Calculated properties

Within r²SCAN+U+rVV10, VAsO4F [#15] is found to have a net moment of 0.00 μB per atom.
Zr2Cd3CaNa4O10 [#12] was studied in HSE, where its net moment equals 0.00 μB per atom.
Within r²SCAN, CaSn2Se4F2 [P-3m1] is found to have a net moment of 0.00 μB per atom.
Within r²SCAN, Y2Eu2Se5 [#63] (remark: the magnetic order is undecided) is found to have a net moment of 1.55 μB per atom.
Al2GaMnTi4 [#123] was studied in r²SCAN, where its net moment equals 0.02 μB per atom.
Ti3HfO5 [#12] was studied in r²SCAN+U (remark: the magnetic order is undecided), where its net moment equals 0.13 μB per atom.
Within r²SCAN, Y3BaSi2 [#44] (remark: the magnetic order is undecided) is found to have a net moment of 0.20 μB per atom.
La3O5 [P63/mcm] was studied in r²SCAN, where its net moment equals 0.00 μB per atom.
Zn3CrP4 [#14] was studied in r²SCAN+rVV10, where its net moment equals 0.00 μB per atom.
GaTi4N2 [#63] was studied in r²SCAN, where its net moment equals 0.00 μB per atom.
AlPtHf [#216] was studied in r²SCAN, where its net moment equals 0.33 μB per atom.
Within r²SCAN, VThO4 [#141] is found to have a net moment of 0.00 μB per atom.
Ni3In2Bi5 [P-1] was studied in r²SCAN+rVV10, where its net moment equals 0.00 μB per atom.
W2O5I2 [#42] was studied in r²SCANh, where its net moment equals 0.00 μB per atom.
Within r²SCAN, Ca3Ru [P-3m1] is found to have a net moment of 0.00 μB per atom.
Mn5Nb4Li6H30 [#12] was studied in r²SCAN (remark: the magnetic order is undecided), where its net moment equals 0.02 μB per atom.
scheelite scandium phosphate was studied in r²SCAN, where its net moment equals 0.00 μB per atom.
YMgFe2 [Pmma] was studied in r²SCAN (remark: the magnetic order is undecided), where its net moment equals 1.24 μB per atom.
TiYSr3O6 [#167] was studied in r²SCAN, where its net moment equals 0.00 μB per atom.
CuYTl2Se3 [#194] was studied in r²SCAN+rVV10, where its net moment equals 0.00 μB per atom.
EuPtTiTe5 [Cmmm] was studied in r²SCAN (remark: the magnetic order is undecided), where its net moment equals 0.00 μB per atom.
Within r²SCAN, VH [Cccm] is found to have a net moment of 0.00 μB per atom.
Within r²SCAN+rVV10, GeTeSe [#11] is found to have a net moment of 0.00 μB per atom.
Within r²SCAN, ScMgCeN3 [#44] is found to have a net moment of 0.00 μB per atom.